Sc2RuSi (Fm-3m) | r2SCAN | line resistivity at 8 nm linewidth and 300 K (square cross-section, r2SCAN): 44.6 μΩ cm
Ga₂HTe₂Cl (Cm) | rev-vdW-DF2 | computed Eg^dir: 2.27 eV